Computed values

GGA-PBEsol predicts that SrBeSi$_2$As$_4$ in I$\bar{4}$ (remark: doubtful: it relaxed to a cell whose proportions differ from the given one's by over 8%) has a V/N of 22 Å^3/atom.

HSE gives Ru$_5$Cu intermetallic in P$\bar{6}$m2 (remark: doubtful: it includes the strain energy of another functional's geometry) a heat of formation of 0.1 eV/atom.

HSE predicts that Ga$_4$Al$_2$N$_4$SbP in Cm has a heat of formation of -0.3 eV/atom.

HSE gives CsRbNa$_2$Zr$_2$O$_6$ in Amm2 a G$_{Hill}$ of 20.44 GPa, a VRH-averaged elastic modulus E of 54.54 GPa, a highest zone-center phonon frequency of the computed cell of 721.4 cm-1, a Poisson's ratio ν$_H$ in the Hill approximation of 0.334, an isotropic aggregate V$_P$ of 4.353 km/s and a shear sound speed (polycrystalline) of 2.173 km/s.

r²SCAN predicts that RuPt$_2$ intermetallic in Cmcm has a N(E) within ~0.4 eV of E$_F$ of 1.415 states/eV per atom, a free-carrier plasma energy averaged over all directions of 5.134 eV and an orientation-averaged ρλ product of 6.555 10⁻¹⁶ Ω m².

r²SCAN gives Sr$_2$Fe$_2$OS$_2$Cl$_2$ in I4/mmm (+2% uniaxial strain along [001]) (remark: without LO-TO splitting) a highest-frequency Γ mode without LO–TO splitting of 360 cm-1.

PET-MAD-S 1.6 (machine-learned potential) gives RaCd$_2$Bi$_2$ intermetallic in P$\bar{3}$m1 a bulk modulus B$_0$ of 43 GPa.

HSE gives WRuCo$_2$ intermetallic in I$\bar{4}$m2 a magnetization M of 0.9 μB per atom.

PET-MAD-S 1.6 (machine-learned potential) gives ordered CdS$_{0.2}$Se$_{0.8}$ in I$\bar{4}$m2 a G$_{Hill}$ of 15.34 GPa, a VRH-averaged elastic modulus E of 41.79 GPa, an elastic stiffness constant C$_{11}$ of 76.09 GPa, an elastic stiffness constant C$_{12}$ of 30.72 GPa, an elastic stiffness constant C$_{13}$ of 44.67 GPa and an elastic stiffness constant C$_{33}$ of 61.24 GPa.

PBEsol+DMFT predicts that VFeSb in P63/mmc (+3% uniaxial strain along [1-100], other dimensions held) has a calculated E$_g$ of 0.0 eV.

r²SCAN predicts that ordered Mg$_{0.5}$Cd$_{0.5}$Te in I$\bar{4}$2d has an elastic stiffness constant C$_{33}$ of 50.46 GPa, an elastic stiffness constant C$_{44}$ of 19.42 GPa, a Poisson's ratio ν$_H$ in the Hill approximation of 0.341, an isotropic aggregate V$_P$ of 3.489 km/s, a shear sound speed (polycrystalline) of 1.713 km/s and a Debye characteristic temperature from elastic data of 175.9 K.

r²SCAN predicts that orthorhombic InVO$_4$ (+0.75% shear strain between [010] and [001]) has an elastic strain energy of 0.117 meV per atom and a τ$_{shear}$ of 0.367 GPa.

PET-OMAD-S (machine-learned potential) predicts that PbMgSeTe in R3m has a G$_{Hill}$ of 25.03 GPa, a VRH-averaged elastic modulus E of 64.07 GPa, an elastic stiffness constant C$_{11}$ of 79.94 GPa, an elastic stiffness constant C$_{12}$ of 30.15 GPa, an elastic stiffness constant C$_{13}$ of 35.45 GPa and an elastic stiffness constant C$_{33}$ of 74.87 GPa.

r²SCAN+rVV10 gives Pd$_2$PtCu intermetallic in P4/mmm a calculated E$_g$ of 0.0 eV.

PBE0 predicts that Mg$_2$Zn$_3$SSe$_4$ in R3m (-1.6% biaxial strain in the (10-10) plane) has a calculated minimum direct band gap of 3.313 eV, an elastic strain energy of 3.895 meV per atom and an average in-plane stress (tensile positive) of -1.659 GPa.

HSE gives cristobalite-type AlPO$_4$ in I$\bar{4}$ (+2.25% uniaxial strain along [100], other dimensions held) a calculated E$_g$ of 7.4 eV. Experimentally, unstrained AlPO4 (phase not stated) has an optical gap of 8.1 eV.

GGA-PBEsol gives Ti$_2$WPt intermetallic in Fm$\bar{3}$m (on the lattice of Ti2WCu) a N(E) within ~0.2 eV of E$_F$ of 0.307 states/eV per atom, a free-carrier plasma energy averaged over all directions of 3.241 eV and an orientation-averaged ρλ product of 22.40 10⁻¹⁶ Ω m².

r²SCANh predicts that the gold titanium fluoride Au$_2$TiF$_6$ in P$\bar{3}$1m (on the lattice of Ag2TiF6) has a calculated minimum direct band gap of 1.979 eV.

PBE0 gives W$_2$SO$_5$ in P4mm (+1.5% biaxial strain in the (110) plane) a V/N of 20 Å^3/atom.

B3LYP gives Cu$_2$ZnGeTe$_2$Se$_2$ in P1 a calculated E$_g$ of 1.1 eV.

r²SCAN predicts that Ca3InO in Pm-3m (at 6 GPa) has an electron-phonon coupling constant λ of 0.392 and an average distance an electron travels between collisions at room temperature of 5.241 nm.

r²SCAN predicts that the rubidium lithium zinc fluoride RbLiZnF$_6$ in P312 (+1.5% uniaxial strain along [0001]) has a length of lattice vector a of 5.106 Å, a c of 6.185 Å, a density of 3.232 g cm⁻³, an average nearest-neighbor distance of 1.997 Å, a minimum first-shell distance around Zn of 1.886 Å and a longest Zn–X distance (X = first-shell neighbor) of 1.886 Å.

r²SCAN gives Be$_2$Zn$_2$TeSe$_3$ in Pm a total (electronic + ionic) dielectric constant of 9.

GGA-PBEsol gives zinc blende HgSe an isotropic average of the lattice thermal conductivity tensor at room temperature of 1.380 W/m-K and a directionally averaged lattice thermal conductivity at room temperature without isotope scattering of 1.384 W/m-K. As measured, HgSe (F-43m) has a thermal conductivity of 0.01 W/(cm K) (300 K, lattice part).

PET-OMat-S+D3(BJ) (machine-learned potential) gives K$_2$PbSeTe in P2$_1$/m a G$_{Hill}$ of 7.81 GPa, a VRH-averaged elastic modulus E of 19.78 GPa, a Poisson's ratio ν$_H$ in the Hill approximation of 0.267, an isotropic aggregate V$_P$ of 2.450 km/s, a shear sound speed (polycrystalline) of 1.382 km/s and a Debye characteristic temperature from elastic data of 133.8 K.

r²SCAN gives LaAu$_2$AgGa$_2$ intermetallic in P$\bar{3}$m1 a V/N of 21 Å^3/atom.

r²SCAN predicts that Mg$_{10}$GdY intermetallic in C2/m has a heat of formation of 0.0 eV/atom.

HSE predicts that LaAgMgAl$_4$ intermetallic in P4/mmm has an elastic stiffness constant C$_{33}$ of 148.1 GPa, an elastic stiffness constant C$_{44}$ of 40.21 GPa, a Poisson's ratio ν$_H$ in the Hill approximation of 0.224, an isotropic aggregate V$_P$ of 5.420 km/s, a shear sound speed (polycrystalline) of 3.233 km/s and a Debye characteristic temperature from elastic data of 384.2 K.

r²SCAN predicts that the cadmium zinc selenide CdZn$_2$Se$_3$ in Imm2 has a V/N of 25 Å^3/atom.

r²SCAN+rVV10 gives Al$_4$N$_2$PAs in P$\bar{4}$2m a N(E) within ~0.2 eV of E$_F$ of 0.118 states/eV per atom.

GGA-PBEsol gives the molybdenum aluminum boride MoAlB$_4$ in Immm (remark: without LO-TO splitting) a highest-frequency Γ mode without LO–TO splitting of 1007 cm-1.

HSEsol gives the lanthanum manganese germanide LaMn$_2$Ge$_2$ in Fmmm a calculated E$_g$ of 0.0 eV.